First-principles data

| Formula | System | Theory | Δr<sub>max</sub> of the slab atoms as the ejected SiF<sub>3</sub> comes clear [angstrom] |
|---|---|---|---|
| initially clean asymmetric-dimer Si(100)-p(2×2) with F added to a coverage of 16.9 × 10¹⁴ atoms/cm² | recoil ejection of SiF3 from the surface, single 4.183 eV recoil event, entire SiF<sub>3</sub> fragment knocked perpendicularly away from the surface, initially held by 1 Si–Si bond with its Si atom 0.67 Å lower than the highest atom, lateral cell area 1.18 nm², 0 K | r2SCAN molecular dynamics | 0.48 |